* RuBi₃O₇ (#20): r²SCAN electron DOS effective mass 0.72 m₀, electron effective density of states (Nc) at 300 K 1.5e+19 per cm³, CB1–CB2 separation within the CBM spin channel 0.40 eV, effective hole mass 1.8 m₀, DOS effective mass m*_DOS (holes) 3.7 m₀, 300 K effective density of valence-band states NV 1.8e+20 per cm³
* Ni₃Rb₂Se₄ (#70): r²SCAN electron DOS effective mass 3.7 m₀, electron effective density of states (Nc) at 300 K 1.8e+20 per cm³, energy separation to the next conduction band 0.11 eV, effective hole mass 1.6 m₀, DOS effective mass m*_DOS (holes) 4.2 m₀, 300 K effective density of valence-band states NV 2.2e+20 per cm³
* ScMn₃Bi₄O₁₂ (#5): r²SCAN+U electron DOS effective mass 5.7 m₀, electron effective density of states (Nc) at 300 K 3.4e+20 per cm³, CB1–CB2 separation within the CBM spin channel 0.38 eV, E_CBM(opposite spin) − E_CBM 1.32 eV, effective hole mass 2.7 m₀, DOS effective mass m*_DOS (holes) 1.6 m₀
* open-framework silicon (Si24) (#63): r²SCAN electron DOS effective mass 0.87 m₀, electron effective density of states (Nc) at 300 K 2e+19 per cm³, energy separation to the next conduction band 0.09 eV, effective hole mass 0.30 m₀, DOS effective mass m*_DOS (holes) 0.81 m₀, 300 K effective density of valence-band states NV 1.8e+19 per cm³; vs lab value: Si (Fd-3m): hole mass = 0.49 m_e (300 K)
* SnTi₃O₇ (#11): r²SCAN electron DOS effective mass 5.8 m₀, electron effective density of states (Nc) at 300 K 3.5e+20 per cm³, energy separation to the next conduction band 0.02 eV, effective hole mass 3.0 m₀, DOS effective mass m*_DOS (holes) 6.6 m₀, 300 K effective density of valence-band states NV 4.2e+20 per cm³
* SrBi2Ta2O9 (Aea2): r²SCAN electron DOS effective mass 1.1 m₀, electron effective density of states (Nc) at 300 K 2.9e+19 per cm³, energy separation to the next conduction band 0.10 eV, effective hole mass 3.3 m₀, DOS effective mass m*_DOS (holes) 8.5 m₀, 300 K effective density of valence-band states NV 6.2e+20 per cm³
* CdOsNa₂H₆ (#164): r²SCAN electron DOS effective mass 1.6 m₀, electron effective density of states (Nc) at 300 K 5.1e+19 per cm³, energy separation to the next conduction band 1.05 eV, effective hole mass 4.5 m₀, DOS effective mass m*_DOS (holes) 8.9 m₀, 300 K effective density of valence-band states NV 6.7e+20 per cm³
* copper metaborate CuB₂O₄: r²SCAN electron DOS effective mass 22 m₀, electron effective density of states (Nc) at 300 K 2.6e+21 per cm³, CB1–CB2 separation within the CBM spin channel 0.38 eV, E_CBM(opposite spin) − E_CBM 0.01 eV, effective hole mass 2.9 m₀, DOS effective mass m*_DOS (holes) 2.6 m₀
* Cr₃TeI₆Br (#156): r²SCAN+U+rVV10 electron DOS effective mass 2.5 m₀, electron effective density of states (Nc) at 300 K 9.9e+19 per cm³, CB1–CB2 separation within the CBM spin channel 0.01 eV, E_CBM(opposite spin) − E_CBM 1.74 eV, effective hole mass 1.5 m₀, DOS effective mass m*_DOS (holes) 2.9 m₀
* Nb₃Na₂F₉ (#12): r²SCAN electron DOS effective mass 30 m₀, electron effective density of states (Nc) at 300 K 4.1e+21 per cm³, energy separation to the next conduction band 0.03 eV, DOS effective mass m*_DOS (holes) 15 m₀, 300 K effective density of valence-band states NV 1.4e+21 per cm³, splitting of the top two valence bands 0.88 eV
* IrAg₂RbCl₆ (#148): r²SCAN+rVV10 electron DOS effective mass 12 m₀, electron effective density of states (Nc) at 300 K 1.1e+21 per cm³, energy separation to the next conduction band 0.02 eV, effective hole mass 3.5 m₀, DOS effective mass m*_DOS (holes) 9.1 m₀, 300 K effective density of valence-band states NV 6.9e+20 per cm³
* CsSi₃As₃ (#55): r²SCAN+rVV10 electron DOS effective mass 1.4 m₀, electron effective density of states (Nc) at 300 K 4.2e+19 per cm³, energy separation to the next conduction band 0.00 eV, effective hole mass 2.9 m₀, DOS effective mass m*_DOS (holes) 5.2 m₀, 300 K effective density of valence-band states NV 2.9e+20 per cm³
* SrUF6 (Fm-3m): r²SCAN+U electron DOS effective mass 23 m₀, electron effective density of states (Nc) at 300 K 2.9e+21 per cm³, CB1–CB2 separation within the CBM spin channel 0.00 eV, E_CBM(opposite spin) − E_CBM 0.63 eV, DOS effective mass m*_DOS (holes) 23 m₀, 300 K effective density of valence-band states NV 2.8e+21 per cm³
* Mn₅SnP₆O₂₄ (#1): r²SCAN+U electron DOS effective mass 2.5 m₀, electron effective density of states (Nc) at 300 K 9.7e+19 per cm³, CB1–CB2 separation within the CBM spin channel 0.09 eV, E_CBM(opposite spin) − E_CBM 0.45 eV, effective hole mass 2.9 m₀, DOS effective mass m*_DOS (holes) 2.0 m₀
* MnNb4O12 (P1): r²SCAN+U electron DOS effective mass 4.2 m₀, electron effective density of states (Nc) at 300 K 2.1e+20 per cm³, CB1–CB2 separation within the CBM spin channel 0.05 eV, effective hole mass 6.1 m₀, DOS effective mass m*_DOS (holes) 9.6 m₀, 300 K effective density of valence-band states NV 7.5e+20 per cm³
* MgNiGe2O6 (P21/c): r²SCAN+U electron DOS effective mass 0.37 m₀, electron effective density of states (Nc) at 300 K 5.7e+18 per cm³, CB1–CB2 separation within the CBM spin channel 1.27 eV, effective hole mass 6.1 m₀, DOS effective mass m*_DOS (holes) 7.1 m₀, 300 K effective density of valence-band states NV 4.7e+20 per cm³
* ThNaK₂F₈ (#47): r²SCAN electron DOS effective mass 11 m₀, electron effective density of states (Nc) at 300 K 9e+20 per cm³, effective hole mass 8.8 m₀, DOS effective mass m*_DOS (holes) 6.8 m₀, 300 K effective density of valence-band states NV 4.5e+20 per cm³, energy separation to the next valence band of the same spin 0.03 eV
* Bi₂Ba₃O₆ (#2): r²SCAN electron DOS effective mass 5.1 m₀, electron effective density of states (Nc) at 300 K 2.9e+20 per cm³, energy separation to the next conduction band 0.04 eV, effective hole mass 5.5 m₀, DOS effective mass m*_DOS (holes) 5.5 m₀, 300 K effective density of valence-band states NV 3.3e+20 per cm³
* Mn₂Y₂O₇ (#227): r²SCAN+U electron DOS effective mass 1.0 m₀, electron effective density of states (Nc) at 300 K 2.6e+19 per cm³, CB1–CB2 separation within the CBM spin channel 0.00 eV, E_CBM(opposite spin) − E_CBM 1.32 eV, effective hole mass 1.8 m₀, DOS effective mass m*_DOS (holes) 5.1 m₀
* IrSe₂F (#156): r²SCAN+rVV10 electron DOS effective mass 1.3 m₀, electron effective density of states (Nc) at 300 K 3.7e+19 per cm³, energy separation to the next conduction band 1.72 eV, effective hole mass 1.4 m₀, DOS effective mass m*_DOS (holes) 5.1 m₀, 300 K effective density of valence-band states NV 2.9e+20 per cm³
* Rb₂CsGe₂Br₇ (#12): r²SCAN+rVV10 electron DOS effective mass 0.61 m₀, electron effective density of states (Nc) at 300 K 1.2e+19 per cm³, energy separation to the next conduction band 0.00 eV, effective hole mass 0.18 m₀, DOS effective mass m*_DOS (holes) 0.47 m₀, 300 K effective density of valence-band states NV 8e+18 per cm³
* defect chalcopyrite zinc gallium selenide: r²SCAN electron DOS effective mass 0.17 m₀, electron effective density of states (Nc) at 300 K 1.8e+18 per cm³, energy separation to the next conduction band 1.09 eV, effective hole mass 0.82 m₀, DOS effective mass m*_DOS (holes) 2.3 m₀, 300 K effective density of valence-band states NV 9e+19 per cm³
* ZrNaRbS₃ (#15): r²SCAN+rVV10 electron DOS effective mass 3.0 m₀, electron effective density of states (Nc) at 300 K 1.3e+20 per cm³, energy separation to the next conduction band 0.55 eV, effective hole mass 1.1 m₀, DOS effective mass m*_DOS (holes) 1.1 m₀, 300 K effective density of valence-band states NV 2.9e+19 per cm³
* UPbBa₃S₆ (#167): r²SCAN+rVV10 electron DOS effective mass 16 m₀, electron effective density of states (Nc) at 300 K 1.6e+21 per cm³, CB1–CB2 separation within the CBM spin channel 0.00 eV, DOS effective mass m*_DOS (holes) 16 m₀, 300 K effective density of valence-band states NV 1.6e+21 per cm³, energy separation to the next valence band of the same spin 0.00 eV